HSEsol gives Cs2GeI4 in I4/mmm a me* of 0.16 m₀. EV93 predicts that ZnHfN2 in I-42d, No. 122 has a me* of 0.65 m₀.